DFT results

tetragonal HfTaNb2Ge2 (hafnium tantalum niobium germanide) (No. 107) / DFT (PBEsol) / density of electronic states g(E) within roughly 0.2 eV on either side of the Fermi level 0.402 states/eV per atom / G_Hill 61.55 GPa / polycrystalline Young's modulus (Hill) 165.4 GPa / single-crystal elastic constant C11 214.5 GPa / single-crystal elastic constant C12 179.6 GPa / single-crystal elastic constant C13 115.4 GPa
tetragonal Mn2P (manganese phosphide) (No. 140) / rSCAN / density of electronic states g(E) within roughly 0.2 eV on either side of the Fermi level 1.067 states/eV per atom
body-centered cubic Rh / r2SCAN+SOC / density of electronic states g(E) within roughly 0.2 eV on either side of the Fermi level 1.534 states/eV per atom / maximum atom-resolved spin moment 0.763 μ_B / maximum absolute site-resolved orbital moment m_orb 0.075 μ_B / energy relative to the face-centred cubic (fcc) structure 326.4 meV/atom
hexagonal Mg4IrPdGe2 (magnesium iridium palladium germanide) (No. 187) / r2SCAN-L / density of electronic states g(E) within roughly 0.2 eV on either side of the Fermi level 0.174 states/eV per atom
TiRh3 (Pm-3m) / DFT (PBEsol) / density of electronic states g(E) within roughly 0.2 eV on either side of the Fermi level 0.931 states/eV per atom / mean magnitude of the group velocity on the Fermi surface 4.037 10⁵ m/s / ħω_p (directional average) 6.154 eV / direction-averaged ρλ 6.856 10⁻¹⁶ Ω m²
tetragonal Ti-In compound Ti3In (No. 139), uniaxially strained by +1% along [001] / rSCAN / density of electronic states g(E) within roughly 0.2 eV on either side of the Fermi level 0.820 states/eV per atom / mean magnitude of the group velocity on the Fermi surface 2.703 10⁵ m/s
VPt (P4/mmm), -1% uniaxial strain along [001] / DFT (PBEsol) / density of electronic states g(E) within roughly 0.2 eV on either side of the Fermi level 0.710 states/eV per atom / mean magnitude of the group velocity on the Fermi surface 4.440 10⁵ m/s / total energy per atom referenced to zero strain 1.867 meV/atom / σ_uniaxial (tensile > 0) -3.883 GPa
rhombohedral SrCoF6 (strontium cobalt fluoride) (No. 166) / WC / density of electronic states g(E) within roughly 0.2 eV on either side of the Fermi level 0.727 states/eV per atom / near-EF spin polarization -99.94 % / maximum atom-resolved spin moment 0.745 μ_B
Ta3Si4 (I4/mmm) / r2SCAN+rVV10+SOC / density of electronic states g(E) within roughly 0.2 eV on either side of the Fermi level 0.380 states/eV per atom
cubic Hf-Ni-Cu-Al compound HfNiCuAl (No. 216) / r2SCAN meta-GGA / density of electronic states g(E) within roughly 0.2 eV on either side of the Fermi level 0.408 states/eV per atom / mean magnitude of the group velocity on the Fermi surface 4.327 10⁵ m/s
tetragonal Hf-Pt-Au compound HfPt2Au (No. 139), +0.5% (001) biaxial strain / HSE06 hybrid DFT / density of electronic states g(E) within roughly 0.2 eV on either side of the Fermi level 0.233 states/eV per atom / mean magnitude of the group velocity on the Fermi surface 8.343 10⁵ m/s / total energy per atom referenced to zero strain 0.771 meV/atom / direction-averaged in-plane stress σip (positive for tension) 1.457 GPa
RhSn2 (I4/mcm), +2% biaxial strain in the (110) plane / r2SCAN meta-GGA / density of electronic states g(E) within roughly 0.2 eV on either side of the Fermi level 0.399 states/eV per atom / total energy per atom referenced to zero strain 9.350 meV/atom / direction-averaged in-plane stress σip (positive for tension) 3.717 GPa